First-principles data

r2SCAN predicts that a (100)-oriented intermetallic YIr₃ surface in C2/m, monoclinic (12.9 Å thin film) has an average DOS within approximately ±0.2 eV of the Fermi level of 0.884 states/eV per atom.